Computed values

According to DFT (r2SCAN), MgCd3Hg2S6 in P3m1 (-0.8% uniaxial strain along [11-20]) has a lowest optical phonon at the zone centre (negative if imaginary) of 19.96 cm⁻¹.
According to DFT (PBEsol), Au2HgSiTe4 in I-42m has a lowest optical phonon at the zone centre (negative if imaginary) of 16.50 cm⁻¹.
According to DFT (PBEsol), Ga2AlB2P5 in R3m has a lowest optical phonon at the zone centre (negative if imaginary) of 62.48 cm⁻¹.
According to rVV10, Bi3S3O2 in I4/mmm (+2.4% biaxial strain in the (001) plane, other dimensions held) has a lowest optical phonon at the zone centre (negative if imaginary) of -67.51 cm⁻¹.